First-principles data

According to r²SCAN+rVV10, Si5GeN8 [I-4] (remark: doubtful: it includes the strain energy of another functional's geometry) has an E_mix (ref. Ge3N4 and Si3N4, both I-43d) of 5.318 meV/atom.
According to DFT-PBE, SiGe5N8 [I-4] has an E_mix (ref. Ge3N4 and Si3N4, both I-43d) of 3.767 meV/atom.